formula & symmetry & case & method & remark & magnetic moment [μB per atom] & observed \\
\hline
monoclinic WTi₂O₆ & C2 & - & BLYP & - & 0.13 & - \\
orthorhombic CrPt₄Pd & Pmmm & - & BLYP & - & 0.34 & - \\
Gd3NiAg2 & P4/mmm & - & HSE06 & - & 3.74 & - \\
rhombohedral manganese(II) oxide & R3m & on the lattice of CoO & PBEsol+SOC & - & 0.00 & - \\
cubic tetranickel nitride & Pm3̄m & -2.4% biaxial strain in the (001) plane & PBEsol & - & 0.25 & - \\
cubic MnCo₇ & Fm3̄m & - & PBEsol & - & 1.47 & - \\
tetragonal MnNi₂Ga & P4/mmm & on the lattice of MnIr2Ga & r2SCAN & - & 1.32 & unstrained MnNi2Ga (Fm-3m): saturation moment per atom 1.05 μB \\
tetragonal ZrWFe₂ & P4/mmm & - & r2SCAN & - & 0.57 & - \\
cubic nickel digermanide & Fm3̄m & on the lattice of NiSi2 & r2SCAN & - & 0.00 & - \\
tetragonal Rb₂MnCl₅Br & I4mm & - & r2SCAN0 & - & 0.33 & - \\
CdNiC2O6 & R-3 & +2% biaxial strain in the (0001) plane, other dimensions held & sX-LDA & - & 0.20 & - \\
TiAg2 & Cmcm & - & LDA & not the ground state & 0.14 & - \\
LiSrCuCl6 & P312 & - & r2SCAN+D4 & - & 0.22 & - \\
orthorhombic TaCo₃ & Pmmn & - & r2SCAN & - & 0.83 & - \\
MnGe & P213 & at 15 GPa & r2SCAN & - & 1.06 & MnGe (B20, P213) at ambient pressure: saturation moment per atom 0.95 μB (in a saturating field, 5 K, approximate; field-induced technical saturation above about 13 T, helimagnet, magnetization curves) \\
tetragonal YFe₂GeSi & I4mm & - & r2SCAN & doubtful: it relaxed to a cell whose proportions differ from the given one's by over 8% & 1.02 & - \\
orthorhombic NiIr₃Co₄ & C222 & - & PBEsol & - & 0.69 & - \\
rhombohedral MnHfH₆ & R3̄m & - & HSE06 & - & 0.12 & - \\
tetragonal VMnAs & P4/nmm & - & PBEsol & - & 0.00 & - \\
tetragonal rubidium tetrafluoromanganate(II) & I4/mmm & - & HSE12 & not the ground state & 0.71 & - \\
monoclinic Mn₄S₃Te & Cm & - & PBEsol+SOC & not the ground state & 2.47 & - \\
Cu2MnZrS4 & Fmm2 & - & r2SCAN & - & 0.00 & - \\
PbFe2I6 & C2/m & - & TASK & - & 0.89 & - \\
orthorhombic NbWMoFe & Imm2 & - & HSE06 & - & 0.51 & - \\